Simulation summary

Formula & Space group & Functional & Lowest optical phonon frequency at Γ (imaginary shown as negative) [1/cm] \\
\hline
AgSc$_{4}$Zr & P4/mmm & MACE-MPA-0 (machine-learned potential) & 64.55 \\